First-principles data

| formula | symmetry | functional | average volume of gold atoms by Bader partitioning [Å3] | average volume of selenium atoms by Bader partitioning [Å3] |
|---|---|---|---|---|
| Au2Se | P4/nmm | r2SCAN+rVV10 | 23.8 | 24.3 |